Computed values

According to PBE+U, TiSiN2O in Cm has a hole mass (harmonic mean over directions) of 1.549 m_e. According to DFT (LDA), Al3GaTeSeS2 in P1 has a hole mass (harmonic mean over directions) of 0.807 m_e and an energy of mixing from Al4TeSeS2 and Ga4TeSeS2 in the Pm structure of -12.66 meV/atom. According to BLYP, SnGeSi$_6$O$_{16}$ in #5 has a hole mass (harmonic mean over directions) of 3.428 m_e. According to PBEsol+D3(BJ), MgCdHgZnTe4 in C2 has a hole mass (harmonic mean over directions) of 0.202 m_e and an energy of mixing from Cd2HgZnTe4 and Mg2HgZnTe4 in the I-4 structure of -0.054 meV/atom. At the DFT (PBE) level, Al$_6$P$_3$Sb$_2$As in #6 (remark: doubtful) shows a hole mass (harmonic mean over directions) of 0.265 m_e. At the DFT (r2SCAN) level, Ag$_{10}$SbPS$_8$ in #8 shows a hole mass (harmonic mean over directions) of 1.054 m_e and an energy of mixing from Ag5SbS4 and Ag5PS4 in the Cmc21 structure of 2.582 meV/atom. At the r2SCAN+D3(BJ) level, a sheet of GaSe in C2/m (1 layer) shows a hole mass (harmonic mean over directions) of 0.889 m_e. According to DFT (LDA), a sheet of 4H-CdI2 in P63mc (3 layers) has a hole mass (harmonic mean over directions) of 0.579 m_e. At the DFT (LDA) level, a 2D sheet of PbSnO$_2$ in #99 (1 layer) (remark: doubtful) shows a hole mass (harmonic mean over directions) of 5.259 m_e. According to PBE+D3(BJ), a 2D sheet of ZrSSe in #156 (3 layers) has a hole mass (harmonic mean over directions) of 0.213 m_e. According to DFT (r2SCAN), In2GaB2AlAs6 in Cm has a hole mass (harmonic mean over directions) of 0.136 m_e. At the DFT (PBEsol) level, SnSiO$_4$ in #109 shows a hole mass (harmonic mean over directions) of 1.372 m_e. At the r2SCAN+D3(BJ) level, Bi$_2$Sb$_2$Se$_3$Te$_3$ in #8 (remark: doubtful) shows a hole mass (harmonic mean over directions) of 0.438 m_e. According to optB88-vdW, WMoSe$_4$ in #51 has a hole mass (harmonic mean over directions) of 0.905 m_e. According to LDA (VWN), WMoS$_2$Se$_2$ in #6 has a hole mass (harmonic mean over directions) of 0.816 m_e. At the RPBE level, YSc$_2$InN$_4$ in #119 shows a hole mass (harmonic mean over directions) of 0.344 m_e.